{"formula": "Ta₄AlC₃ MAX phase", "xc": "r2SCAN meta-GGA", "cohesive energy [eV/atom]": 7.83}